Simulation summary

Substitutional P on the N site neighboring substitutional Be on the Ga site in alpha-gallium nitride (charge -1, atom: Be with 3 N at 1.78 to 1.79 Å and 1 P at 2.08 Å, part of the defect) was studied in PBEsol ΔSCF on r2SCAN geometries (remark: such values missed their lab check, which had only other elements), where its Be 1s core-level shift with respect to Be_Ga in the -1 charge state equals -0.52 eV.